GGA-PBEsol predicts that the (110) surface plane of Ba$_{3}$O$_{2}$ [I4$_{1}$md, No. 109] (8.2 Å film) has a γ$_{surf}$ of 0.26 J m⁻².